Calculated properties

amorphous SiO2 with 4.1 OH per nm², reaction O-[C3H9Si]* + ZnEt2 → O-ZnEt* + [C3H9Si]Et (ZnEt2 = diethylzinc) at a full inhibitor layer of (dimethylamino)trimethylsilane (bound by SiMe3(NMe2) + H* → SiC3H9* + C2H7N; 2.8 per nm²), less one molecule per cell,, 1.45 nm² cell, gas at 10 Pa by transition-state theory on rev-vdW-DF2//r2SCAN+rVV10 (remark: not checked against measurements; one patch of a glass that a learned potential made; the slab has a lower form; with estimated vibrations) => log10 of the site-normalized net reaction rate in s⁻¹ at 150 °C, with competing channels neglected -21.9, log10 of the site-normalized net reaction rate in s⁻¹ at 250 °C, with competing channels neglected -17.9, log10 of the site-normalized net reaction rate in s⁻¹ at 350 °C, with competing channels neglected -15.1
bare (0001) face of ruthenium, reaction MoO2Cl2 → MoO2Cl* + Cl* at a full inhibitor layer of butanal (bound by butanal → C4H7O* + ½ H2; 3.8 per nm²), less one molecule per cell,, cell footprint 1.57 nm², gas pressure set to 10 Pa by transition-state theory on rev-vdW-DF2//r2SCAN+rVV10 (remark: not checked against measurements; the inhibitors move aside, over an unknown barrier; the product can fall back, so it assumes a further step that takes 1 s; with estimated vibrations) => log10 of the site-normalized net reaction rate in s⁻¹ at 250 °C, with competing channels neglected -1.9, log10 of the site-normalized net reaction rate in s⁻¹ at 400 °C, with competing channels neglected -1.5, log10 of the site-normalized net reaction rate in s⁻¹ at 550 °C, with competing channels neglected -1.2